First-principles data

Within LDA, AlBr2I (space group C2/m) is found to have a theoretical minimum vertical band gap of 2.994 eV.
Sc5Sb4Se (space group #87) (uniaxial [100] strain of +1.5%) was studied in r2SCAN, where its c-axis lattice parameter equals 5.818 angstrom, its ρ_calc equals 5.304 g/cm3, its mean nearest-neighbour (NN) spacing equals 2.876 angstrom, its shortest bond length from Sc to its first coordination sphere equals 2.832 angstrom, its maximum first-shell Sc–neighbour separation r_max equals 2.966 angstrom and its strain averaged over the two transverse directions equals -0.298 %.